According to r²SCAN, Y₅Ni₂Pd (space group I4/mcm) has an atomic volume of 23.3 A^3/atom. At the r²SCAN level, Ca₄ScIn₅ (space group P4/mmm) shows an absorptive part of the interband relative permittivity at 0.5 eV of 70, an absorptive part of the interband relative permittivity at 0.75 eV of 26, an absorptive part of the interband relative permittivity at 1 eV of 18, an absorptive part of the interband relative permittivity at 1.25 eV of 17, an absorptive part of the interband relative permittivity at 1.5 eV of 21 and an absorptive part of the interband relative permittivity at 2 eV of 17. At the r²SCAN level, WPd2Pt2 (space group C2/m) shows an elastic constant C44 of 132 GPa, an elastic constant C55 of 93.2 GPa, an elastic constant C66 of 146 GPa, an elastic constant C15 of 33.7 GPa, an elastic constant C25 of -4.0 GPa and an elastic constant C35 of -32.3 GPa. According to r²SCAN, SrPdPtSn₂ (space group I4̄m2) has a mean atoms-in-molecules (AIM) basin volume for Sr of 20.0 Å^3, a mean atoms-in-molecules (AIM) basin volume for Pd of 23.2 Å^3, a mean atoms-in-molecules (AIM) basin volume for Pt of 27.2 Å^3 and a mean atoms-in-molecules (AIM) basin volume for Sn of 24.5 Å^3. At the r²SCAN+U shifted to the HSE06 gap level, NaMn₂CrCl₈ (space group P2/m) shows a computed absorption onset relative to the band gap of 0.38 eV, an energy at which direct absorption first reaches 10 per micrometre of 3.06 eV, a direct-transition absorption coefficient α(589 nm) of 0.00 per μm and a photovoltaic efficiency limit of a 0.5 μm film from direct optical transitions of 7.7 %. According to r²SCAN, BaTeF₆ (space group P2₁/c) has an elastic constant C46 of 3.2 GPa. According to r²SCAN, Sr₆PdAu₅ (space group Cmmm) has an unscreened Drude plasma frequency ħω_p of 5.34 eV, a minimum unscreened plasma energy over polarizations of 5.27 eV, a lowest plasmon frequency of 6.95 eV, a localized surface plasmon resonance quality factor −ε1/ε2 at 633 nm of 0.18, a total solar absorptance of an opaque surface of 41 % and a VLT (10 nm film) of 45 %. According to r²SCAN+rVV10 shifted to the HSE06 gap, ordered CaI₀.₅Cl₁.₅ (space group C2/m) has a long-wavelength refractive index of 1.74, a high-frequency dielectric constant of 3.04, a refractive index at a wavelength of 589 nm of 1.77, a birefringence in the long-wavelength limit of 0.033, a birefringence at a wavelength of 589 nm of 0.036 and an Abbe no. of 35. According to r²SCAN, AuSn (space group Fm-3m) has an ε1 at 633 nm of -26 and an absorptive part ε2 of the complex permittivity for 633 nm light of 28. According to r²SCAN, Sc₂CoAu (space group P4/mmm) has a Drude plasma frequency of 4.65 eV, an RMS Fermi velocity of 5.67 ×10⁵ m/s, a ρ·λ of 14.1 ×10⁻¹⁶ Ω m², a smallest principal plasma frequency of 2.38 eV, a maximum plasma energy ħω_p of 5.44 eV and a ρ × λ (best axis) of 10.9 ×10⁻¹⁶ Ω m². At the r²SCAN+rVV10 level, SnN₂F₂ (space group Cm) shows an electron DOS effective mass of 1.5 mₑ, a conduction band effective density of states Nc at 300 K of 4.5e+19 cm⁻³, an E_CB2 − E_CB1 of 1.10 eV, a mh* of 2.3 mₑ, a density-of-states mass md* for holes of 7.0 mₑ and an effective density of states at the valence band edge at 300 K of 4.6e+20 cm⁻³. At the r²SCAN+rVV10 level, SrBr₂·6H₂O (space group P321) shows a mh* (ab plane) of 37 mₑ and a hole effective mass along the c axis of 0.65 mₑ. According to r²SCAN+rVV10, 2H-lead(II) iodide has a valence-band separation Ev1 − Ev2 of 0.69 eV. At the r²SCAN level, Mg₈CoGa₂ (space group C2/m) shows a 3d-projected local density of states at the Fermi level per eV per cobalt atom of 0.75, a 4s-projected local density of states at the Fermi level per eV per gallium atom of 0.038 and a 4p-projected local density of states at the Fermi level per eV per gallium atom of 0.62. According to r²SCAN, NiRuIr6 (space group P4/mmm) has a 3d orbital population per Ni atom (occupied states) of 8.7, a centroid of the occupied Ni 3d PDOS (EF = 0) of -2.25 eV, a 4d orbital population per Ru atom (occupied states) of 7.1, a centroid of the occupied Ru 4d PDOS (EF = 0) of -3.60 eV, a 5d orbital population per Ir atom (occupied states) of 7.8 and a centroid of the occupied Ir 5d PDOS (EF = 0) of -3.81 eV. At the r²SCAN+U level, CoSeO3·2H2O (space group P21/c) shows a 2p orbital population per O atom (occupied states) of 5.0 and a band center ε_2p − E_VBM of occupied O states of -3.79 eV. According to r²SCAN, SmRhBi (space group Pnma) has a L* of 71, an a* value of 1, a b* of -1 and a C* (CIELAB color) of 1. At the r²SCAN level, ordered ScGa₀.₅Al₁.₅ (space group Fmmm) shows a 3d-projected local density of states at the Fermi level per eV per scandium atom of 0.61, a 4s-projected local density of states at the Fermi level per eV per gallium atom of 0.023, a 4p-projected local density of states at the Fermi level per eV per gallium atom of 0.15 and a 3p-projected local density of states at the Fermi level per eV per aluminum atom of 0.18. According to r²SCAN, Rh₂PtSn (space group P4/mmm) has a ρλ along the worst axis of 10.3 ×10⁻¹⁶ Ω m². At the r²SCAN level, Sr₄YIn₅ (space group P4/mmm) shows a L* of 81, an a* value of 3, a b* of -2 and a C* (CIELAB color) of 4. At the r²SCAN+rVV10 level, ZnIn₂Te₂S₂ (space group C2) shows a mean atoms-in-molecules (AIM) basin volume for Zn of 15.4 Å^3, a mean atoms-in-molecules (AIM) basin volume for In of 21.5 Å^3, a mean atoms-in-molecules (AIM) basin volume for Te of 40.2 Å^3 and a mean atoms-in-molecules (AIM) basin volume for S of 31.1 Å^3. At the r²SCAN level, YAu2GaAl (space group P4/nmm) shows a spectral reflectance R(λ) at 450 nm of 45 %, a spectral reflectance R(λ) at 550 nm of 54 %, a spectral reflectance R(λ) at 633 nm of 60 % and a spectral reflectance R(λ) at 650 nm of 60 %. At the r²SCAN level, Zr₃Al₂ (space group P4₂/mnm) shows a spectral reflectance R(λ) at 450 nm of 45 %, a spectral reflectance R(λ) at 550 nm of 44 %, a spectral reflectance R(λ) at 633 nm of 46 % and a spectral reflectance R(λ) at 650 nm of 48 %. At the r²SCAN level, KY₂Ti₂O₅S₂ (space group P4/mmm) shows a modulus of rigidity of 30.4 GPa, an elastic modulus of 80.9 GPa, a Poisson's ratio of 0.33, a mass per unit volume of 3.72 g/cm³, a B of 78.2 GPa and a universal elastic anisotropy index of 6.0. According to r²SCAN, SrPb2PtO6 (space group P21/c) has an electric field gradient Vzz at Sr of -11.4 ×10²¹ V/m², an asymmetry parameter η of the Sr EFG tensor of 0.42, an absolute value of the nuclear quadrupole coupling constant of strontium of 84.1 MHz, a highest Sr NQR frequency of 13.8 MHz, an electric field gradient Vzz at Pb of -7.82 ×10²¹ V/m² and an asymmetry parameter η of the Pb EFG tensor of 0.96. According to r²SCAN, NaTiO(AsO₄) (space group P2₁/c) has a mean atoms-in-molecules (AIM) basin volume for Na of 8.4 Å^3, a mean atoms-in-molecules (AIM) basin volume for Ti of 6.9 Å^3, a mean atoms-in-molecules (AIM) basin volume for As of 7.5 Å^3 and a mean atoms-in-molecules (AIM) basin volume for O of 14.7 Å^3. According to r²SCAN+rVV10, PaHf2Se6 (space group C2/m) has a ρλ along the worst axis of 131 ×10⁻¹⁶ Ω m² and a spin polarisation of the current of 41 %. At the r²SCAN level, Mg2Ir2Al (space group Immm) shows a small-sphere absorption in water over the 400–700 nm range of 19 μm²/μm³ and a small-sphere absorption in water over the 700–1350 nm range of 5.5 μm²/μm³. According to r²SCAN, La₄Rh₂Pd (space group I4̄2d) has a 5d-projected local density of states at the Fermi level per eV per lanthanum atom of 0.22, a 4f-projected local density of states at the Fermi level per eV per lanthanum atom of 0.026, a 4d-projected local density of states at the Fermi level per eV per rhodium atom of 0.059 and a 4d-projected local density of states at the Fermi level per eV per palladium atom of 0.032. According to r²SCAN, Y2Pt3AgGe4 (space group P-4m2) has an energy width ΔE of the hyperbolic window of 0.00 eV and an average interband contribution to Im(ε) in the 800–2500 nm range of 25. According to r²SCAN+U, K₂UI₅ (space group Pnma) has a hole effective mass along the c axis of 20 mₑ and an effective mass of holes in the b direction of 23 mₑ. At the r²SCAN level, ScTiRh4Al2 (space group P4/mmm) shows a 3p orbital population per Al atom (occupied states) of 2.2 and a centroid of the occupied Al 3p PDOS (EF = 0) of -3.97 eV.